r²SCAN run on Cr4MoHf in F-43m, cubic finished: density of states within about 0.4 eV of the Fermi energy = 0.986 states/eV per atom
HSE run on cobalt cyanamide in P63/mmc, hexagonal, neutral N-on-C antisite, periodic cell with 32 atoms finished: density of states within about 0.4 eV of the Fermi energy = 0.216 states/eV per atom
HSE run on Cu4IrHf in F-43m, cubic, Ta substitutional on Hf, 1/4 substitution finished: density of states within about 0.4 eV of the Fermi energy = 0.456 states/eV per atom
r²SCAN run on IrRuMnNb in F-43m, cubic, neutral Ir-on-Mn antisite, periodic cell with 32 atoms finished: density of states within about 0.4 eV of the Fermi energy = 0.466 states/eV per atom, spin polarization P close to the Fermi level = 30.28 %, total magnetization of the cell = 33.45 μB, highest spin moment of any atom = 4.024 μB
GGA-PBEsol run on Ga3In4As2Sb5 in P1, triclinic, neutral As-site vacancy (next to 4 Ga and 2 In), periodic cell with 28 atoms finished: density of states within about 0.4 eV of the Fermi energy = 0.455 states/eV per atom
HSE run on Cu2TaTiGe4 in P4mm, tetragonal, neutral Ta-on-Cu antisite, periodic cell with 32 atoms finished: density of states within about 0.4 eV of the Fermi energy = 0.230 states/eV per atom
GGA-PBEsol run on Au3Yb5 in I4/mcm, tetragonal, neutral Au self-interstitial, periodic cell with 32 atoms finished: density of states within about 0.4 eV of the Fermi energy = 6.124 states/eV per atom
rMS-RPBEl run on Au2Pt in P-3m1, trigonal finished: density of states within about 0.4 eV of the Fermi energy = 0.441 states/eV per atom
r²SCAN run on AuYSi in P63mc, hexagonal finished: density of states within about 0.4 eV of the Fermi energy = 0.384 states/eV per atom
LDA run on W2B3 in Imm2, orthorhombic, neutral W-site vacancy (10-fold site), periodic cell with 25 atoms finished: density of states within about 0.4 eV of the Fermi energy = 0.244 states/eV per atom
r2SCAN+SOC run on InV3C2 in P63/mmc, hexagonal, neutral In-site vacancy, periodic cell with 48 atoms finished: density of states within about 0.4 eV of the Fermi energy = 0.613 states/eV per atom
GGA-PBEsol run on WPt9Cu2 in P4/mmm, neutral Pt vacancy (site 1 of 4), 48-atom cell finished: density of states within about 0.4 eV of the Fermi energy = 0.913 states/eV per atom
r²SCAN run on ScZrSi in P4/nmm, neutral Si vacancy, 24-atom cell finished: density of states within about 0.4 eV of the Fermi energy = 0.788 states/eV per atom
HISS run on NbSi4C5 in I-4m2, tetragonal, neutral Si-site vacancy (site 2 of 2), periodic cell with 50 atoms finished: density of states within about 0.4 eV of the Fermi energy = 0.166 states/eV per atom
HSE03 run on Zn11Sr3 in C2/m, monoclinic, neutral Zn-site vacancy (site 3 of 4), periodic cell with 28 atoms finished: density of states within about 0.4 eV of the Fermi energy = 0.399 states/eV per atom
GGA-PBEsol run on Al12WNb2Ti in Cmm2, orthorhombic, neutral Ti-on-Al antisite (next to 8 Al, 2 Ti and 2 W), periodic cell with 48 atoms finished: density of states within about 0.4 eV of the Fermi energy = 0.288 states/eV per atom